DFT results

Formula & Space group & Theory & Average C-site bond length (6 nearest neighbors) [Å] \\
\hline
monoclinic Ta3Nb2C5 & Cm, #8 & PBEsol & 2.256 \\
monoclinic TaNb3C4 & C2/m, #12 & r2SCAN & 2.239 \\